| compound | space group | system | functional | remark | initial-state Al 2p binding-energy shift from the perfect crystal (mean over 2 atoms 2.8 Å from the defect's centre) [eV] | initial-state Al 2p binding-energy shift from the perfect crystal (mean over 3 atoms 3.0 Å from the defect's centre) [eV] |
|---|---|---|---|---|---|---|
| alpha-aluminum(III) oxide | R$\bar{3}$c | aluminum-site germanium paired with aluminum-site germanium, net charge 0 e | r²SCAN | such values missed their lab check, which had only other elements | 0.00 | -0.03 |